| formula | case | functional | remark | result |
|---|---|---|---|---|
| a-SiO2 slab with 4.1 surface OH per nm² | MoF6 adsorbed on a full inhibitor layer of acetic acid (bound by AcOH + OH* → C2H3O2* + H2O; 3.4 per nm²), less one molecule per cell,, in-plane cell area 1.45 nm², pressure of the gas 10 Pa | transition-state theory on optB88-vdW//r²SCAN+rVV10 | not checked against measurements; one patch of a glass that a learned potential made; the slab has a lower form; with estimated vibrations | log10 of the equilibrium fractional coverage by the intact molecule, ignoring reactions (400 °C) -10.9 |
| bare W(110) | HfI4 adsorbed on a full inhibitor layer of (dimethylamino)trimethylsilane (bound by SiMe3(NMe2) → SiC5H14N* + ½ H2; 2.0 per nm²), 1.48 nm² cell, gas at 10 Pa | transition-state theory on rev-vdW-DF2//r²SCAN+rVV10 | not checked against measurements; it binds more strongly between the inhibitors; with estimated vibrations | log10 of the equilibrium fractional coverage by the intact molecule, ignoring reactions (250 °C) -11.0 |
| bare Cu(111) surface | C6H6 adsorbed, in-plane cell area 0.88 nm², pressure of the gas 10 Pa | transition-state theory on optB88-vdW//r²SCAN+rVV10 | not checked against measurements | log10 of the equilibrium fractional coverage by the intact molecule, ignoring reactions (250 °C) -5.3 |
| clean (100)-oriented TiN surface | MoO2Cl2 adsorbed on a full inhibitor layer of butylamine (bound by BuNH2 → C4H10N* + ½ H2; 5.6 per nm²), in-plane cell area 1.78 nm², pressure of the gas 10 Pa | transition-state theory on optB88-vdW//r²SCAN+rVV10 | not checked against measurements; it binds more strongly between the inhibitors; with estimated vibrations | log10 of the equilibrium fractional coverage by the intact molecule, ignoring reactions (400 °C) -8.1 |